Lu4Sb2BiAs in R-3m, R-3m order with 40% unlike pairs by GGA-PBEsol => volume per atom 26.1 A^3/atom